DFT results

Calculations on crystalline V3MoC4 on amorphous ZrO2 with 2 O/nm² between them with DFT (r2SCAN) (remark: a learned potential made the glass; this method failed its lab check) yield an EWF of 3.856 eV.

With DFT (r2SCAN), we obtain for amorphous HfO2 covered by Zr3Ti (remark: a learned potential made the glass; this method failed a lab check: effective work function on HfO₂) an EWF of 3.558 eV.